Computed values

| formula | space group | theory | mean interband ε2 from 800 to 2500 nm |
|---|---|---|---|
| Sc6SnP2S3 | C2/m, No. 12 | r²SCAN | 13 |